DFT results

## Cs$_3$Rb$_2$S$_6$U (C2/m, #12)
r2SCAN+rVV10 results
field gradient Vzz (Rb): 5.43 ×10²¹ V/m²
field gradient's asymmetry (Rb): 0.32
quadrupole coupling size (Rb): 17.5 MHz
highest NQR line (Rb): 8.91 MHz

## Y2WCrSi2C (Cm, No. 8)
r2SCAN results
field gradient Vzz (C): -3.02 ×10²¹ V/m²
field gradient's asymmetry (C): 0.53

## ZrTiRh6 (P63/mmc)
r2SCAN results
field gradient Vzz (Zr): -0.49 ×10²¹ V/m²
field gradient's asymmetry (Zr): 0.00
quadrupole coupling size (Zr): 2.07 MHz
highest NQR line (Zr): 0.621 MHz
field gradient Vzz (Ti): -0.98 ×10²¹ V/m²
field gradient's asymmetry (Ti): 0.00

## CdSnGeAsP (P1)
r2SCAN results
field gradient Vzz (P): -3.70 ×10²¹ V/m²
field gradient's asymmetry (P): 0.82

## BaIInO$_6$ (P312, #149)
r2SCAN results
field gradient Vzz (O): 14.0 ×10²¹ V/m²
field gradient's asymmetry (O): 0.35
quadrupole coupling size (O): 8.64 MHz
highest NQR line (O): 2.53 MHz

## Ge$_3$Pd$_2$Y$_3$ (Cmcm, #63)
r2SCAN results
field gradient Vzz (Pd): 7.44 ×10²¹ V/m²
field gradient's asymmetry (Pd): 0.05
quadrupole coupling size (Pd): 119 MHz
highest NQR line (Pd): 35.6 MHz

## CuLa$_2$MnO$_8$Sr$_2$ (Pmmm, #47)
r2SCAN+U results
field gradient Vzz (Mn): 4.48 ×10²¹ V/m²
field gradient's asymmetry (Mn): 0.19
quadrupole coupling size (Mn): 35.7 MHz
highest NQR line (Mn): 10.6 MHz

## Ag$_3$Ba$_2$Sn$_5$ (P-4m2, #115)
r2SCAN results
field gradient Vzz (Ba): 3.46 ×10²¹ V/m²
field gradient's asymmetry (Ba): 0.22
quadrupole coupling size (Ba): 19.8 MHz
highest NQR line (Ba): 9.96 MHz

## Ac$_4$Ir$_2$Rh (C2/m, #12)
r2SCAN results
field gradient Vzz (Rh): -9.11 ×10²¹ V/m²
field gradient's asymmetry (Rh): 0.19

## InPaSe$_3$ (Cmcm, #63)
r2SCAN+rVV10 results
field gradient Vzz (In): 3.97 ×10²¹ V/m²
field gradient's asymmetry (In): 0.75
quadrupole coupling size (In): 74.2 MHz
highest NQR line (In): 11.8 MHz
field gradient Vzz (Pa): -20.2 ×10²¹ V/m²
field gradient's asymmetry (Pa): 0.55

## HfNbSi2As2 (P4mm)
r2SCAN results
field gradient Vzz (Hf): -0.84 ×10²¹ V/m²
field gradient's asymmetry (Hf): 0.00
quadrupole coupling size (Hf): 68.7 MHz
highest NQR line (Hf): 14.7 MHz
field gradient Vzz (Nb): -4.07 ×10²¹ V/m²
field gradient's asymmetry (Nb): 0.00

## NiO$_{24}$P$_6$Ti$_3$V$_2$ (R3, #146)
r2SCAN+U results
field gradient Vzz (Ni): 0.54 ×10²¹ V/m²
field gradient's asymmetry (Ni): 0.00
quadrupole coupling size (Ni): 2.12 MHz
highest NQR line (Ni): 1.06 MHz

## AlSnTi$_2$ (P4/mmm, #123)
r2SCAN results
field gradient Vzz (Ti): 3.40 ×10²¹ V/m²
field gradient's asymmetry (Ti): 0.75
quadrupole coupling size (Ti): 20.3 MHz
highest NQR line (Ti): 4.09 MHz
field gradient Vzz (Al): -3.11 ×10²¹ V/m²
field gradient's asymmetry (Al): 0.00

## MgRh3Sn2 (Cmmm)
r2SCAN results
field gradient Vzz (Mg): -0.98 ×10²¹ V/m²
field gradient's asymmetry (Mg): 0.41
quadrupole coupling size (Mg): 4.74 MHz
highest NQR line (Mg): 1.38 MHz
field gradient Vzz (Sn): -2.33 ×10²¹ V/m²
field gradient's asymmetry (Sn): 0.05

## As$_4$K$_6$Ta (P6$_3$mc, #186)
r2SCAN+rVV10 results
field gradient Vzz (Ta): 2.22 ×10²¹ V/m²
field gradient's asymmetry (Ta): 0.00
quadrupole coupling size (Ta): 171 MHz
highest NQR line (Ta): 36.5 MHz

## Mo$_5$V$_2$W$_5$ (C2/m, #12)
r2SCAN results
field gradient Vzz (V): -0.33 ×10²¹ V/m²
field gradient's asymmetry (V): 0.44
quadrupole coupling size (V): 0.417 MHz
highest NQR line (V): 0.088 MHz

## AgO$_2$Rh (P6$_3$/mmc, #194)
r2SCAN results
field gradient Vzz (Ag): -16.4 ×10²¹ V/m²
field gradient's asymmetry (Ag): 0.00
field gradient Vzz (Rh): 1.04 ×10²¹ V/m²
field gradient's asymmetry (Rh): 0.00
field gradient Vzz (O): 1.25 ×10²¹ V/m²
field gradient's asymmetry (O): 0.00

## B$_6$VZr$_2$ (P6/mmm, #191)
r2SCAN results
field gradient Vzz (Zr): 3.86 ×10²¹ V/m²
field gradient's asymmetry (Zr): 0.01
quadrupole coupling size (Zr): 16.4 MHz
highest NQR line (Zr): 4.93 MHz
field gradient Vzz (V): -0.71 ×10²¹ V/m²
field gradient's asymmetry (V): 0.02

## AgCl$_6$Fr$_2$Yb (Fm-3m, #225)
r2SCAN+rVV10 results
field gradient Vzz (Fr): -0.132 ×10²¹ V/m²
field gradient's asymmetry (Fr): 0.00
field gradient Vzz (Ag): -0.48 ×10²¹ V/m²
field gradient's asymmetry (Ag): 0.00
field gradient Vzz (Cl): 7.29 ×10²¹ V/m²
field gradient's asymmetry (Cl): 0.06

## PdAg2Au3 (Fddd)
r2SCAN results
field gradient Vzz (Pd): -1.21 ×10²¹ V/m²
field gradient's asymmetry (Pd): 0.97
quadrupole coupling size (Pd): 19.3 MHz
highest NQR line (Pd): 5.14 MHz
field gradient Vzz (Ag): 1.00 ×10²¹ V/m²
field gradient's asymmetry (Ag): 0.34

## PdPtSi (Pnma, #62)
r2SCAN results
field gradient Vzz (Pd): -3.06 ×10²¹ V/m²
field gradient's asymmetry (Pd): 0.34
quadrupole coupling size (Pd): 48.9 MHz
highest NQR line (Pd): 14.4 MHz
field gradient Vzz (Si): -2.05 ×10²¹ V/m²
field gradient's asymmetry (Si): 0.26

## Mg2HfNbN4 (P2/m)
r2SCAN results
field gradient Vzz (Hf): 1.07 ×10²¹ V/m²
field gradient's asymmetry (Hf): 0.07
quadrupole coupling size (Hf): 87.0 MHz
highest NQR line (Hf): 18.6 MHz
field gradient Vzz (Nb): 2.28 ×10²¹ V/m²
field gradient's asymmetry (Nb): 0.40

## Mn3In2Cl8 (C2/m)
r2SCAN+U+rVV10 results
field gradient Vzz (In): -3.63 ×10²¹ V/m²
field gradient's asymmetry (In): 0.17
quadrupole coupling size (In): 67.8 MHz
highest NQR line (In): 11.3 MHz

## InSc$_2$Se (R3m, #160)
r2SCAN results
field gradient Vzz (In): -24.1 ×10²¹ V/m²
field gradient's asymmetry (In): 0.00
quadrupole coupling size (In): 449 MHz
highest NQR line (In): 74.9 MHz
field gradient Vzz (Se): 2.95 ×10²¹ V/m²
field gradient's asymmetry (Se): 0.00

## K$_2$Li$_2$Te$_4$U (C2/m, #12)
r2SCAN+rVV10 results
field gradient Vzz (K): -0.39 ×10²¹ V/m²
field gradient's asymmetry (K): 0.28
quadrupole coupling size (K): 0.572 MHz
highest NQR line (K): 0.290 MHz
field gradient Vzz (Li): -0.023 ×10²¹ V/m²
field gradient's asymmetry (Li): 0.41

## Ba$_2$O$_{10}$TeV$_2$ (Pbca, #61)
r2SCAN results
field gradient Vzz (Ba): -4.30 ×10²¹ V/m²
field gradient's asymmetry (Ba): 0.92
quadrupole coupling size (Ba): 24.5 MHz
highest NQR line (Ba): 13.9 MHz
field gradient Vzz (V): -4.07 ×10²¹ V/m²
field gradient's asymmetry (V): 0.83

## MgZn$_{13}$ (Fm-3c, #226)
r2SCAN results
field gradient Vzz (Mg): 0.00 ×10²¹ V/m²

## Ag$_2$SnY (Pmmn, #59)
r2SCAN results
field gradient Vzz (Y): 2.60 ×10²¹ V/m²
field gradient's asymmetry (Y): 0.98
field gradient Vzz (Ag): 4.90 ×10²¹ V/m²
field gradient's asymmetry (Ag): 0.23
field gradient Vzz (Sn): -10.9 ×10²¹ V/m²
field gradient's asymmetry (Sn): 0.48

## BaMg$_{30}$MnO$_{32}$ (P4/mmm, #123)
r2SCAN+U results
field gradient Vzz (Ba): 0.47 ×10²¹ V/m²
field gradient's asymmetry (Ba): 0.00
quadrupole coupling size (Ba): 2.69 MHz
highest NQR line (Ba): 1.34 MHz
field gradient Vzz (Mn): 2.02 ×10²¹ V/m²
field gradient's asymmetry (Mn): 0.00

## ZrTi2O (Cmmm)
r2SCAN results
field gradient Vzz (Zr): 6.84 ×10²¹ V/m²
field gradient's asymmetry (Zr): 0.91
quadrupole coupling size (Zr): 29.1 MHz
highest NQR line (Zr): 7.82 MHz
field gradient Vzz (Ti): -2.27 ×10²¹ V/m²
field gradient's asymmetry (Ti): 0.37

## C$_{13}$H$_9$F$_4$I$_2$NOS (P2$_1$, #4)
r2SCAN+rVV10 results
field gradient Vzz (O): 14.5 ×10²¹ V/m²
field gradient's asymmetry (O): 0.19
quadrupole coupling size (O): 8.95 MHz
highest NQR line (O): 2.67 MHz
field gradient Vzz (N): -8.67 ×10²¹ V/m²
field gradient's asymmetry (N): 0.44

## Ti2Fe2RhPtGa2 (P-4m2)
r2SCAN results
field gradient Vzz (Ga): -0.77 ×10²¹ V/m²
field gradient's asymmetry (Ga): 0.80
quadrupole coupling size (Ga): 3.19 MHz
highest NQR line (Ga): 1.76 MHz